{"compound": "Hg2GeSe4", "space_group": "I-4", "method": "r²SCAN+rVV10", "calculated band gap [eV]": 0.77, "experimental value": "band gap = 1.17 eV (low-temperature tetragonal)"}
{"compound": "MgGeP2", "space_group": "I-42d", "method": "r2SCAN", "calculated band gap [eV]": 1.75, "experimental value": "MgGeP2 (sphalerite, F-43m): band gap = 2.0 eV"}
{"compound": "RbNbOCl4", "space_group": "C2", "method": "HSE06", "calculated band gap [eV]": 3.73}
{"compound": "AgPaO3", "space_group": "R-3c", "method": "r2SCAN", "calculated band gap [eV]": 2.71}
{"compound": "NaCaSb", "space_group": "F-43m", "method": "GW (G0W0 from r²SCAN)", "calculated band gap [eV]": 2.74}
{"compound": "defect chalcopyrite HgGa2Se4", "method": "DD-r²SCANH with spin-orbit coupling", "calculated band gap [eV]": 1.94, "experimental value": "band gap = 1.95 eV (single crystal, photoelectric measurements)"}
{"compound": "NaLi2Cu3Te3", "space_group": "Imm2", "method": "DD-r²SCANH with spin-orbit coupling", "calculated band gap [eV]": 1.72}
{"compound": "Ca2Cd2P2Te", "space_group": "R-3m", "method": "HSE06", "calculated band gap [eV]": 1.78}
{"compound": "Nd2Zr2O7", "space_group": "Fd-3m", "method": "HSE06", "remark": "4f levels left out", "calculated band gap [eV]": 5.12}
{"compound": "PdAs3", "space_group": "Im-3", "method": "r²SCAN+rVV10", "calculated band gap [eV]": 0.00}
{"compound": "AsI3", "space_group": "R-3", "method": "HSE06+D3", "calculated band gap [eV]": 2.77, "experimental value": "band gap = 2.08 eV (293 K, indirect, optical absorption)"}
{"compound": "NaAgBi2S4", "space_group": "C2", "method": "r2SCAN", "calculated band gap [eV]": 1.22}
{"compound": "Ca(ClO2)2", "space_group": "C2", "method": "DD-r²SCANH", "calculated band gap [eV]": 5.35}
{"compound": "Zn3Ge2Te5", "space_group": "P3m1", "system": "start: r²SCAN", "method": "GW (G0W0 from r²SCAN)", "calculated band gap [eV]": 1.61}
{"compound": "TlAsO3", "space_group": "Pma2", "method": "HSE06", "calculated band gap [eV]": 4.35}
{"compound": "Na2MgSiO4", "space_group": "Pna21", "method": "DD-r²SCANH", "calculated band gap [eV]": 8.20}
{"compound": "TlNbO3", "space_group": "Pm-3m", "method": "HSE06", "calculated band gap [eV]": 0.76}
{"compound": "Hg3BO3", "space_group": "R-3c", "method": "HSE06", "calculated band gap [eV]": 3.67}
{"compound": "Ba2SrNbO5(OH)", "space_group": "P21", "method": "r2SCAN", "calculated band gap [eV]": 3.99}
{"compound": "2H-LiNbSe2", "space_group": "P63/mmc", "method": "DD-r²SCANH with spin-orbit coupling", "calculated band gap [eV]": 1.05}
{"compound": "Pr3Pt2", "space_group": "R-3", "method": "r²SCAN+rVV10", "remark": "4f levels left out", "calculated band gap [eV]": 0.00}
{"compound": "ZnN2H4Te", "space_group": "P21", "method": "HSE06", "calculated band gap [eV]": 3.37}
{"compound": "Tl2PbOsO6", "space_group": "R-3", "method": "HSE06", "calculated band gap [eV]": 0.56}
{"compound": "Zn2(TeO3)Cl2", "space_group": "Pccn", "method": "HSE06", "calculated band gap [eV]": 5.08}
{"compound": "BaCaTl", "space_group": "I4mm", "method": "PBEsol", "calculated band gap [eV]": 0.00}
{"compound": "Ag3CuI3Br", "space_group": "R3m", "method": "DD-r²SCANH with spin-orbit coupling", "calculated band gap [eV]": 2.72}
{"compound": "Cs2LiNbS4", "space_group": "P-1", "method": "HSE06", "calculated band gap [eV]": 3.40}
{"compound": "Cs6Te2ClF", "space_group": "Fm-3m", "method": "HSE06", "calculated band gap [eV]": 2.70}
{"compound": "Rb2TeO4", "space_group": "Fd-3m", "method": "DD-r²SCANH with spin-orbit coupling", "calculated band gap [eV]": 6.84}
{"compound": "Ba2TaSbO6", "space_group": "R3", "method": "r2SCAN", "calculated band gap [eV]": 2.74}
{"compound": "monoclinic BaCO3", "method": "HSE06", "calculated band gap [eV]": 6.27}
{"compound": "monoclinic AlNbO4", "method": "HSE06", "calculated band gap [eV]": 5.11}